According to DFT (LDA), KNaZnCdSbP in P3m1, No. 156 has a calculated E_g of 0.2 eV.

According to DFT-PBEsol, LaInAl2O6 in R32 has a calculated min. direct gap of 1.961 eV.

According to DFT-PBEsol, HfOSe in P4/nmm (-1.5% biaxial strain in the (110) plane) has an energy relative to the unstrained structure of 6.971 meV/atom and an avg. in-plane stress (+ = tension) of -5.235 GPa.

According to optB86b-vdW, BaAu2Al2 in C2/m, No. 12 (under an applied pressure of 0.5 GPa) has an electronic density of states near the Fermi level (within about 0.2 eV) of 0.669 states/eV per atom and an enthalpy relative to the P4/nmm phase of 62.56 meV/atom.

According to DFT (r2SCAN), ordered GaP0.5As0.5 in R-3m, No. 166 has a mean atomic volume of 22 Å³/atom.

According to DFT (r2SCAN), NiAu2 in C2/m, No. 12 (under an applied pressure of 4 GPa) (remark: doubtful) has a mean atomic volume of 15 Å³/atom.

At the DFT (r2SCAN) level, CdCr2VO6 in R3 (R3 order with 12% unlike pairs) shows a maximum local spin moment of 2.587 Bohr magnetons.

According to hybrid DFT (HSE06), PbCd2ZnSe4 in Pm (Pm order with 62% unlike pairs) has a calculated E_g of 1.3 eV.

At the HSE12s level, Ba3NaMg4 in P4/mmm shows a calculated E_g of 0.0 eV.

According to DFT-PBEsol, Li3TaO4 in Pmn21 (at 7.5 GPa) has a m_e* of 0.99 m0.

At the PBEsol+SOC level, Cs2IrF6 in P-3m1 (remark: doubtful) shows a net spin moment of 0.0 μB/atom.

At the PET-OMAD-S (machine-learned potential) level, RuB in P-6m2 (+1.6% uniaxial strain along [11-20]) shows a mean atomic volume of 10 Å³/atom.